{"formula": "B3 aluminum arsenide", "case": "substitutional Mn impurity at the Al site (Mn_Al), most stable configuration of each charge state", "xc": "DFT (r2SCAN)", "remark": "not checked against measurements", "principal value of the isotropic elastic dipole tensor, P, for q = -1 and EF = E_VBM (positive = expansive) [eV]": 2.1}
{"formula": "cubic gallium arsenide", "case": "interstitial Rh atom (Rhᵢ), most stable configuration of each charge state", "xc": "hybrid DFT (HSE06)", "principal value of the isotropic elastic dipole tensor, P, for q = +1 and EF = E_VBM (positive = expansive) [eV]": 4.5}
{"formula": "bcc iron", "case": "substitutional Nb impurity (Nb_Fe)", "xc": "DFT (PBEsol)", "remark": "the same calculation in RPBE missed its lab check", "one third of the trace of the isotropic elastic dipole tensor, Tr(P)/3 (positive if the defect expands the lattice) [eV]": 10.3}
{"formula": "cubic boron arsenide", "sg": "F-43m", "case": "substitutional Fe impurity at the B site (Fe_B), most stable configuration of each charge state", "xc": "hybrid DFT (HSE06)", "remark": "the spin is unsure; not checked against measurements", "isotropic elastic dipole in charge state 0 (positive for lattice expansion) [eV]": 14.3}